Computed values

We ran r2SCAN on Hf$_{2}$Zr$_{2}$O in P4/mmm, tetragonal and found that its elastic constant C33 is 215.7 GPa, its elastic constant C44 is 96.79 GPa, its Poisson's ratio (Hill average) is 0.262, its longitudinal speed of sound in a polycrystal is 4.950 km/s, its transverse speed of sound in a polycrystal is 2.811 km/s and its elastic Debye temperature is 352.2 K.
When Zr$_{4}$Co$_{2}$NiZn in R-3m, rhombohedral is calculated with r2SCAN, the elastic constant C33 is 156.2 GPa, the elastic constant C44 is 18.22 GPa, the Poisson's ratio (Hill average) is 0.436, the longitudinal speed of sound in a polycrystal is 4.701 km/s, the transverse speed of sound in a polycrystal is 1.586 km/s and the elastic Debye temperature is 210.7 K.
When CdZn$_{2}$Se$_{3}$ in P3m1, trigonal is calculated with PBEsol, the elastic constant C33 is 109.5 GPa, the elastic constant C44 is 18.95 GPa, the Poisson's ratio (Hill average) is 0.332, the longitudinal speed of sound in a polycrystal is 4.038 km/s, the transverse speed of sound in a polycrystal is 2.025 km/s and the elastic Debye temperature is 233.5 K.
When CoPd$_{5}$Si$_{3}$ in I-4m2, tetragonal is calculated with PBEsol, the elastic constant C33 is 297.4 GPa, the elastic constant C44 is 45.87 GPa, the Poisson's ratio (Hill average) is 0.359, the longitudinal speed of sound in a polycrystal is 5.538 km/s, the transverse speed of sound in a polycrystal is 2.600 km/s and the elastic Debye temperature is 357.6 K.
When ScPt6Cd in P4/mmm (on the lattice of ScPt6Zn) is calculated with HSE06, the elastic constant C33 is 344.0 GPa, the elastic constant C44 is 122.4 GPa, the Poisson's ratio (Hill average) is 0.344, the longitudinal speed of sound in a polycrystal is 4.604 km/s, the transverse speed of sound in a polycrystal is 2.247 km/s and the elastic Debye temperature is 303.6 K.
When Lu$_{2}$Pt$_{5}$Si$_{2}$ in P4/mmm, tetragonal is calculated with PBEsol, the elastic constant C33 is 298.3 GPa, the elastic constant C44 is 90.95 GPa, the Poisson's ratio (Hill average) is 0.334, the longitudinal speed of sound in a polycrystal is 4.232 km/s, the transverse speed of sound in a polycrystal is 2.113 km/s and the elastic Debye temperature is 277.9 K.
When Ba2BiCl in R-3m is calculated with HSE06, the elastic constant C33 is 20.76 GPa, the elastic constant C44 is 12.54 GPa, the Poisson's ratio (Hill average) is 0.271, the longitudinal speed of sound in a polycrystal is 2.563 km/s, the transverse speed of sound in a polycrystal is 1.437 km/s and the elastic Debye temperature is 137.6 K.
When Ca$_{2}$SeF$_{2}$ in P-3m1, trigonal is calculated with LDA, the elastic constant C33 is 142.8 GPa, the elastic constant C44 is 50.40 GPa, the Poisson's ratio (Hill average) is 0.264, the longitudinal speed of sound in a polycrystal is 5.808 km/s, the transverse speed of sound in a polycrystal is 3.290 km/s and the elastic Debye temperature is 422.2 K.
When ZrCuSi in P6$_{3}$/mmc, hexagonal is calculated with PBEsol, the elastic constant C33 is 145.4 GPa, the elastic constant C44 is 109.8 GPa, the Poisson's ratio (Hill average) is 0.278, the longitudinal speed of sound in a polycrystal is 6.223 km/s, the transverse speed of sound in a polycrystal is 3.450 km/s and the elastic Debye temperature is 459.7 K.
We ran HSE06 on Zr$_{6}$C in P-31m, trigonal and found that its elastic constant C33 is 201.8 GPa, its elastic constant C44 is 60.94 GPa, its Poisson's ratio (Hill average) is 0.248, its longitudinal speed of sound in a polycrystal is 5.558 km/s, its transverse speed of sound in a polycrystal is 3.216 km/s and its elastic Debye temperature is 383.9 K.
We ran HSE06 on Hf$_{2}$FeIn in P4/mmm, tetragonal and found that its elastic constant C33 is 189.5 GPa, its elastic constant C44 is 38.51 GPa, its Poisson's ratio (Hill average) is 0.286, its longitudinal speed of sound in a polycrystal is 4.189 km/s, its transverse speed of sound in a polycrystal is 2.292 km/s and its elastic Debye temperature is 287.2 K.
When KLiZnTe2 in I-4m2 is calculated with LDA, the elastic constant C33 is 53.10 GPa, the elastic constant C44 is 9.47 GPa, the Poisson's ratio (Hill average) is 0.302, the longitudinal speed of sound in a polycrystal is 3.258 km/s, the transverse speed of sound in a polycrystal is 1.734 km/s and the elastic Debye temperature is 195.0 K.